Computed values

DLPNO-CCSD(T)/CBS//B3LYP-D4 plus ωB97M-V/SMD solvation gives the aqueous oxidation of the Si-Sn bond of SiH2(OH)-SnH3 (a cluster model of SiGeSn) by H2O2 (3 further explicit waters, etchant at 1 mol/L, multistep oxidation) (remark: this method missed its lab check) a Gibbs free energy of the first intermediate (adduct) relative to the separated reactants at 25 °C of 89.5 kJ mol⁻¹, a second-intermediate free energy referenced to the free reactants (adduct, 25 °C) of 43.5 kJ mol⁻¹ and a relative Gibbs free energy G_rel of TS3 versus separated reactants, Sn-O formation, Si-Sn and O-O bond breaking and H transfer, 25 °C of 72.1 kJ mol⁻¹.
LC-ωPBE-D3(BJ)/SMD//B3LYP-D4 predicts that the aqueous cleavage of the Si-Si bond of SiF2-Si on an edge of a ten-atom cage cut from silicon and capped with H, as on a (100) face (a cluster model of silicon) by NH2O⁻ (3 further explicit waters, etchant at 1 mol/L, associative path) (remark: this method missed its lab check) has a Gibbs free energy of the first intermediate (adduct) relative to the separated reactants at 25 °C of -45.1 kJ mol⁻¹, a G_rel(TS2) at 25 °C (Si–O bond making, isolated reactants = 0) of -9.3 kJ mol⁻¹, a second-intermediate free energy referenced to the free reactants (adduct, 25 °C) of -16.7 kJ mol⁻¹, an Int3 adduct free energy vs. free reactants (25 °C) of -37.3 kJ mol⁻¹, a free energy of intermediate INT4 relative to the separated reactants, cleaved bond and new group on the reacting centre, 25 °C of -34.0 kJ mol⁻¹ and a ΔG‡ of TS5 measured from the separated reactants (H-transfer step, 25 °C) of -32.9 kJ mol⁻¹.
r²SCAN-D4/SMD//B3LYP-D4 gives Hf–N bond cleavage in Hf(OH)₃-NHHf(OH)₃ (a cluster model of an oxidized hafnium nitride surface) by HF₂⁻ in aqueous solution (plus 3 explicit H2O, etchant conc. 1 M, route beginning with attachment of the incoming group to the metal) (remark: this method missed its lab check; includes the metal's uptake of water; the metal may hold too few waters; forms with a further bridge, which can be much lower, were left out) a Gibbs free energy at 25 °C of intermediate Int1 (after the metal binds a new ligand other than water, before bond cleavage) referenced to the infinitely separated reactants of -197.2 kJ mol⁻¹, a G_rel(TS2) at 25 °C (Hf–F bond making, isolated reactants = 0) of -171.2 kJ mol⁻¹, a Gibbs energy of the 2nd intermediate with respect to the infinitely separated reactants at 25 °C (bond retained, new group other than water coordinated to the metal) of -236.6 kJ mol⁻¹ and a G_rel of the product complex (25 °C, reference: infinitely separated reactants) of -295.0 kJ mol⁻¹.